DFT results

[r²SCAN] Ga3Al2AsSb4 (R3m): ρ = 4.909 g/cm³, mean NN distance = 2.599 angstrom, unit-cell edge length a = 4.290 angstrom, length of lattice vector c = 52.54 angstrom, mean distance d_avg of the 4 nearest atoms from the As site = 2.550 angstrom
[r²SCAN] tetragonal CaGaInS4 (P4/nbm): ρ = 3.595 g/cm³, mean NN distance = 2.465 angstrom, unit-cell edge length a = 7.258 angstrom, length of lattice vector c = 6.188 angstrom, mean distance d_avg of the 8 nearest atoms from the Ca site = 3.126 angstrom
[r²SCAN] trigonal Hg6S5Se (P31m): ρ = 7.501 g/cm³, length of lattice vector c = 6.896 angstrom, mean distance d_avg of the 4 nearest atoms from the Hg site = 2.586 angstrom
[r²SCAN] Fr2Au2SeS (Amm2): ρ = 7.061 g/cm³, mean NN distance = 2.790 angstrom, average distance d_avg from Se to the 2 nearest atoms = 2.439 angstrom, average distance d_avg from S to the 2 nearest atoms = 2.319 angstrom
[r²SCAN] trigonal La3P2S (P-3m1): ρ = 5.202 g/cm³, mean NN distance = 2.979 angstrom, unit-cell edge length a = 4.254 angstrom, length of lattice vector c = 10.40 angstrom, mean distance d_avg of the 6 nearest atoms from the P site = 2.992 angstrom
[r²SCAN] rhombohedral La2Cu (R-3m): ρ = 6.459 g/cm³, mean NN distance = 2.981 angstrom, unit-cell edge length a = 4.523 angstrom, length of lattice vector c = 14.86 angstrom, mean distance d_avg of the 6 nearest atoms from the Cu site = 2.981 angstrom
[r2SCAN+D3(BJ)] trigonal Ta4TeSe7 (P3m1): ρ = 8.530 g/cm³, mean NN distance = 2.605 angstrom, unit-cell edge length a = 7.016 angstrom, length of lattice vector c = 6.413 angstrom, average distance d_avg from Se to the 3 nearest atoms = 2.592 angstrom, average distance d_avg from Te to the 3 nearest atoms = 2.781 angstrom
[HSE06] trigonal BaMg2N2 (P-3m1): ρ = 4.555 g/cm³, mean NN distance = 2.334 angstrom, unit-cell edge length a = 3.677 angstrom, length of lattice vector c = 6.663 angstrom, mean distance d_avg of the 4 nearest atoms from the Mg site = 2.196 angstrom